- MoNTa (No. 129): r²SCAN heat of formation -0.88 eV per atom